Calculated properties

When interstitial H in hafnon (HfSiO<sub>4</sub>) (net spin 0 μB at charge +1 and 1 μB at charge 0) is calculated with HSE06 (remark: one charge is never the lowest (negative U)), the mass-weighted lattice relaxation ΔQ between the +1 and 0 charge states is 3.55 amu^½ Å and the largest atom displacement on changing charge state, +1/0 is 0.78 Å.

We ran r²SCAN+rVV10//rev-vdW-DF2 on CH<sub>3</sub>CH<sub>2</sub>C(ads) → CH<sub>3</sub>CHC(ads) + H(ads) on TiSi(210) (Si termination, b < c < a setting) (remark: not checked against measurements) and found that its reaction energy E<sub>rxn</sub>, non-interacting separate adsorbates is 0.31 eV.

We ran rev-vdW-DF2//r²SCAN+rVV10 on the reaction Mo(CO)5* + H2 → Mo(CO)4(H2)* + CO on Si(100)-(2×1), with one H on each dimer atom, carrying the product of Mo(CO)6 → Mo(CO)5* + CO (1.18 nm² cell) (remark: not checked against measurements; a lower path may exist; the ligand could probably leave far faster unaided) and found that its transition-state energy relative to the adsorbed state is 1.56 eV and its E<sub>TS</sub> − E(separated reactants) is 1.49 eV.

We ran LDA on wurtzite GaN with Zn on 4.17% of the cation sites and Hf on 4.17% of the cation sites (stress-free, one quasi-random Ga44Zn2Hf2N48 cell) (remark: not checked against measurements) and found that its open-circuit LA velocity along c, v<sub>L</sub>^D is 7.70 km s⁻¹.

When a substrate-free Hf<sub>0.5</sub>Zr<sub>0.5</sub>O<sub>2</sub> film 2 cation layers thick, cut parallel to the (101) plane of the tetragonal P42/nmc crystal (indexed on a 3.6 × 3.6 × 5.2 Å cell, Hf and Zr in alternate planes, with 4 × (O replaced by 2 F) on each face per 45 Å² cell) is calculated with LDA on r²SCAN+rVV10 geometries (remark: not checked against measurements), the bulk energy of the parent phase with respect to monoclinic P21/c bulk is 84.7 meV per cation.

When a Zn atom (neighbours O at 1.92, 1.95, 1.95 and 2.18 Å; nearest metal Zn at 2.84 Å; 3.42 Å from the defect) at an O vacancy (charge +2; the missing O was bonded to 4 Zn; nearest metals Zn at 2.3 Å, Zn at 2.7 Å, Zn at 2.8 Å, Zn at 3.4 Å and Zn at 3.7 Å) in amorphous GaZnO_x (Ga/Zn = 1/5) is calculated with r²SCAN ΔSCF (remark: not checked against measurements; a learned potential made the glass; without the cell's charged background, about 0.2 eV higher per unit of positive charge), the core-electron binding energy shift ΔCEBE of Zn 2p from the Zn mean in the defect-free film is -0.13 eV.

When the reaction HCOOH* → CHOH* + O* on Mo(110) precovered with 5.3 Br per nm² (1.12 nm² cell) is calculated with harmonic transition-state theory on RPBE//rev-vdW-DF2 (remark: the layer rearranges into a higher form than its reference, and a lower one may exist; the barrier may be too high, as the path starts above the reactants' lowest state; the reactant is unbound in this method, so this means little), the lg(k<sub>fwd</sub>/s⁻¹) at 200 °C is 10.3, the lg(k<sub>fwd</sub>/s⁻¹) at 300 °C is 10.8 and the lg(k<sub>fwd</sub>/s⁻¹) at 400 °C is 11.2.

When an O3≡Si• dangling bond near the SiO<sub>2</sub>/Si<sub>0.75</sub>Ge<sub>0.25</sub>(001) interface, with the Si<sub>0.75</sub>Ge<sub>0.25</sub> pseudomorphically strained to Si (3.6 Å into the amorphous SiO2 from interface 2, total charge 0, reaction: Si-H + H′2 → Si-H′ + HH′) is calculated with r2SCAN (remark: one path at one site in one model; the same calculation in HSE06 missed its lab check), the E<sub>IS</sub> − [E(neutral passivated site) + E(H<sub>2</sub>, gas)] is 0.28 eV, the energy of the transition state with respect to a lone neutral passivated site and a free H<sub>2</sub> molecule is 2.62 eV and the final-state energy E<sub>FS</sub> measured from the neutral passivated site and gas-phase H<sub>2</sub> at infinite separation is -0.01 eV.

We ran HSE06 on Ge DB with Ge_2O backbonding near the Al<sub>2</sub>O<sub>3</sub>/Ge(001) interface (0.8 Å into the Ge from interface 1, the upper (001) face of Ge against Al2O3) (remark: one site in one model; this method missed its lab check) and found that its isotropic part of the 73Ge hyperfine tensor at the atom with the largest spin, charge state 0 is -124.1 MHz.

We ran HSE06 on r²SCAN geometries on a Zn atom (neighbours O at 1.94, 1.95, 1.97 and 2.05 Å; nearest metal Ga at 3.07 Å; 2.74 Å from the defect) at interstitial H (charge 0; as H on metal; nearest metals Zn at 1.8 Å, Zn at 2.7 Å, Ga at 3.0 Å, Ga at 3.3 Å and Ga at 3.3 Å) in non-crystalline InGaZnO<sub>4</sub> (remark: a learned potential made the glass; this form is never the stable one in HSE06) and found that its spin-up minus spin-down s-electron count in the atomic PAW sphere is -0.001 electrons, its α minus β p-electron population in the atom's PAW sphere is -0.002 electrons and its d spin density integrated over the atom's PAW sphere is 0.001 electrons.

When the reaction SiHCl3(g) → SiHCl2* + Cl* (dissociative adsorption) at the two atoms of one dimer (bare Ge and bare Ge) on strained Si<sub>0.5</sub>Ge<sub>0.5</sub>(001)-(2×1):H, lattice-matched in plane to Si (−2.0%), with the reaction site excluded from the H coverage (2.36 nm² cell) is calculated with HSE06-D3(BJ)//r²SCAN+rVV10 (remark: r2SCAN+rVV10 missed its lab check on barriers; one random arrangement of the alloy), the forward reaction barrier from the adsorbed state is 0.49 eV, the saddle-point energy relative to the separated reactants is -0.12 eV, the reverse barrier is 1.73 eV and the ΔE‡_overall, largest rise from any state to a subsequent one is 0.49 eV.

We ran ωB97X-D3(BJ) on the reactant complex of the gas-phase reaction MoH2Cp2 + C6H5OH → MoH(OC6H5)Cp2 + H2 (singlet; second reactant: a molecular model of a phenolic hydroxyl; surface modeled: an oxidised carbon mask, or a resist) and found that its r(Mo–H) of the scissile bond is 1.68 Å, its Mayer bond order for the molybdenum–hydrogen bond that undergoes cleavage in the reaction is 0.81, its r(H–O) of the scissile bond is 0.98 Å, its Mayer bond order for the hydrogen–oxygen bond that undergoes cleavage in the reaction is 0.91, its Mo–O distance (bond formed in the reaction) is 3.62 Å and its MBO of the Mo–O bond that forms in the reaction is 0.00.

We ran r2SCAN on Al-doped Σ9 (221)[1-10] symmetric tilt grain boundary of fcc Ir (substituting on the most compressed Ir site, one solute atom per 0.89 nm²) (remark: this method missed its lab check) and found that its impurity segregation energy with respect to the substitutional position in bulk Ir (negative = attractive) is 0.05 eV.

We ran HSE06 on an O vacancy near the interface of orthorhombic Hf<sub>0.5</sub>Zr<sub>0.5</sub>O<sub>2</sub>(100) on amorphous SiO<sub>2</sub> (5.8 Å into the amorphous SiO2 from interface 2, at a site bonded to 2 Si) (remark: one site in one model; this method missed its lab check) and found that its isotropic part of the 29Si hyperfine tensor at the atom with the largest spin, charge state +1 is -320.0 MHz.

We ran RPBE//rev-vdW-DF2 on N<sub>2</sub> adsorbed on NH-precovered Rh(111) with 7.9 NH per nm² (1.01 nm² cell) (remark: the same calculation in rev-vdW-DF2 missed its lab check on clean surfaces) and found that its adsorption energy E<sub>ads</sub> (negative = bound) is 0.41 eV and its change in adsorption energy relative to the clean surface (positive = weaker binding) is 0.62 eV.

When wurtzite GaN with Lu on 8.33% of the cation sites ((0001) film at +2% biaxial strain, one quasi-random Ga44Lu4N48 cell, single domain) is calculated with r²SCAN+rVV10 (remark: this method missed its lab check), the out-of-plane d<sub>33</sub>,f of a substrate-clamped film is 4.55 pm/V.

We ran PBEsol on w-GaN:La with La at 16.7% of cation sites (stress-free, one quasi-random Ga40La8N48 cell, single domain) (remark: the same calculation in r2SCAN+rVV10 missed its lab check) and found that its piezoelectric strain constant d<sub>33</sub> is 5.9 pm/V, its piezoelectric strain constant d<sub>31</sub> is -3.1 pm/V, its piezoelectric strain constant d<sub>15</sub> is -7.2 pm/V and its d<sub>33,f</sub> with in-plane substrate clamping, along c is 3.60 pm/V.

We ran LDA on r²SCAN+rVV10 geometries on a shorted capacitor of wurtzite AlN (0001) between C-ended TiC(111) electrodes (8 cation planes thick, rock-salt TiC strained to fit the film, abrupt single-domain model) (remark: the same calculation in r2SCAN+rVV10 missed its lab check; includes any change in the interface's bonding) and found that its ΔΦ<sub>B</sub> for electrons (P away from electrode − P toward electrode) is -2.40 eV.

When AlN (wurtzite), Zn content 33.3% and Ta content 16.7% of cation sites (stress-free, one quasi-random Al24Zn16Ta8N48 cell) is calculated with LDA (remark: linear only in small strains), the open-circuit LA velocity along c, v<sub>L</sub>^D is 6.58 km s⁻¹.

When a V_O complex with 2 N replacing 2 neighboring O, near the a-HfO<sub>2</sub>/a-InGa<sub>3</sub>Zn<sub>2</sub>O<sub>8</sub> interface (0.7 Å into the amorphous InGa3Zn2O8 from interface 1) is calculated with HSE06 (remark: one site in one model; the defect moves or rebonds away from this site), the net magnetic moment (spin only) in charge state +3 is 1 Bohr magnetons and the max. Hirshfeld spin per atom (N, q = +3) is 0.62 Bohr magnetons.

When w-AlN:Sc with Sc at 8.33% of cation sites ((0001) film at 0% biaxial strain, one quasi-random Al44Sc4N48 cell, single domain) is calculated with LDA (remark: not checked against measurements), the piezoelectric tensor component e<sub>33</sub> is 1.90 C/m2, the piezoelectric tensor component e<sub>31</sub> is -0.71 C/m2, the piezoelectric tensor component e<sub>15</sub> is -0.34 C/m2 and the effective piezoelectric stress coefficient e<sub>31</sub>,f of a clamped film is -1.46 C/m2.

When the reaction Mo(C6H6)* → Mo(cyclo[CCHCHCHCHCH])* + H* on β-Mo2N(001) is calculated with non-spin-polarized r²SCAN+rVV10//rev-vdW-DF2 in VASP (remark: the same calculation in rev-vdW-DF2 missed its lab check; these minima needn't be the lowest), the intrinsic forward barrier from the minimum immediately before the transition state is 0.783 eV and the intrinsic reverse barrier from the local minimum adjoining the transition state on the product side is 0.720 eV.

When an isolated pair of neutral P and Xe atoms (lowest electronic state found, relative to the separate atoms) is calculated with scalar-relativistic MP2 (remark: not checked against measurements), the interaction potential at an internuclear distance of 2.8 Å is 0.762 eV, the interaction potential at an internuclear distance of 3 Å is 0.410 eV, the interaction potential at an internuclear distance of 3.25 Å is 0.173 eV, the interaction potential at an internuclear distance of 3.5 Å is 0.060 eV and the interaction potential at an internuclear distance of 3.75 Å is 0.010 eV.

When orthorhombic Pca2_1 Hf<sub>0.5</sub>Zr<sub>0.5</sub>O<sub>2</sub> with Gd and Ce on 6.25% and 3.12% of the cation sites and compensating V_O on 1.56% of the O sites (stress-free, one quasi-random Zr15Hf14Gd2CeO63 cell, uniform polarization reversal with the polar and spacer layers swapping roles) is calculated with PBEsol (remark: the same calculation in r2SCAN+rVV10 missed its lab check; real films switch at far lower fields), the intrinsic switching field from the maximum slope of the energy path, forward is 9.9 MV/cm and the backward intrinsic coercive field (maximum-slope estimate from the switching path) is 6.4 MV/cm.

When an extra Ba atom in fluorosilicate glass (SiOF) with 7% F (charge +2, Fermi level at mid-gap, mean over cells' lowest sites) is calculated with r2SCAN (remark: not checked against measurements; the glass is a bond-switching model), the E<sub>sol</sub> (ref. bulk Ba) is -2.84 eV and the solution energy relative to a free barium atom is -4.86 eV.

When the reaction HfCl4 → HfCl3* + Cl* at a full inhibitor layer of acetylacetone (enol) (bound by Hacac → C5H7O2* + ½ H2; 2.4 per nm²), less one molecule per cell, on pristine Pt(111) (1.67 nm² cell) is calculated with rev-vdW-DF2//r²SCAN+rVV10 (remark: not checked against measurements; from a constrained structure, not a true saddle), the E<sub>TS</sub> − E(separated reactants) is -1.33 eV, the transition-state energy relative to the adsorbed state is 0.32 eV and the transition-state destabilization by the inhibitor (positive if raised), inhibited minus uninhibited surface at their respective best sites is -0.13 eV.

We ran ωB97M-V/SMD//B3LYP-D4 with no outer waters on [Cr(H<sub>2</sub>O)<sub>6</sub>]2+ (solvent: water) (octahedral, quintet) and found that its energy of the highest occupied molecular orbital is -8.151 eV, its lowest unoccupied molecular orbital (LUMO) energy (state may be diffuse) is 0.286 eV, its implicit solvation energy is -889.1 kJ/mol and its dipole moment relative to the centre of mass is 3.46 D.

We ran r²SCAN+rVV10 on ZrO<sub>2</sub> in the monoclinic P21/c phase with cation-site fractions of 6.25% Al and 6.25% Y and a compensating O-site vacancy fraction of 3.12% (stress-free, one quasi-random Zr28Al2Y2O62 cell) (remark: not checked against measurements) and found that its minimum pseudocubic lattice parameter is 5.163 Å, its intermediate-length cell edge in the pseudocubic setting is 5.200 Å and its length of the longest pseudocubic cell edge is 5.303 Å.

When As in place of one Cu atom 2.1 Å below the Cu(111) surface is calculated with r²SCAN+rVV10 on rescaled rev-vdW-DF2 geometries (remark: the same calculation in rev-vdW-DF2 missed its lab check on pure metals), the substitution energy of As for Cu (As referenced to gas-phase AsH<sub>3</sub> minus 3/2 H<sub>2</sub>, Cu to solid Cu) is -0.33 eV and the segregation energy E<sub>seg</sub> with respect to the same type of site at a depth of 4.1 Å (negative if this site is favoured) is 0.03 eV.

When polar orthorhombic (Pca21) ZrO2 with Al on 3.12% of the cation sites, Y on 3.12% of the cation sites and compensating vacancies on 1.56% of the O sites (stress-free, one quasi-random Zr30AlYO63 cell, single domain, axis 1 the long one and 3 along the polarization as counted from fluorite) is calculated with HSE06 (remark: not checked against measurements), the C11 is 304 GPa, the C22 is 388 GPa, the C33 is 388 GPa, the C23 is 129 GPa, the C13 is 89 GPa and the C12 is 120 GPa.

We ran DLPNO-CCSD(T)/CBS//B3LYP-D4 plus ωB97M-V/SMD solvation on the aqueous cleavage of the Si-As bond of SiH2(OH)-AsH2 (a cluster model of arsenic-doped silicon) by OH⁻ (3 further explicit waters, etchant at 1 mol/L, associative path) (remark: this method missed its lab check; the change with temperature is unreliable) and found that its log10 of the per-bond transition state theory rate in s⁻¹ at 80 °C in 1 M etchant is 3.7.

When gaseous PCl2(NCO) (name: dichloro(isocyanato)phosphine) is calculated with CCSD(T)//ωB97X-D3(BJ) (remark: not checked against measurements), the ionization energy without geometry relaxation is 10.23 eV, the adiabatic ionisation potential (AIP) is 9.55 eV, the adiabatic electron affinity (EA_a) is 1.40 eV and the anion VDE is 3.67 eV.